r²SCAN gives an In atom (bonded to 5 O; 3.44 Å from the defect) at interstitial H (charge -1; as a hydroxyl; nearest metals Ga at 2.5 Å, Zn at 2.7 Å, In at 2.8 Å, In at 3.1 Å and In at 3.1 Å) in low-density amorphous InGaZnO₄ (4.75 g/cm³) (remark: not checked against measurements; a learned potential made the glass; metals trap two of the electrons, and in HSE06 such forms are almost never as stable as charge +1; includes a lasting rearrangement of the glass; without the cell's charged background, about 0.2 eV higher per unit of positive charge; with the core hole its sign may differ) an In 1s binding energy shift without final-state effects, relative to the In average in the defect-free film of 0.45 eV and a defect-induced initial-state shift in the In 1s binding energy of the same atom of 0.43 eV.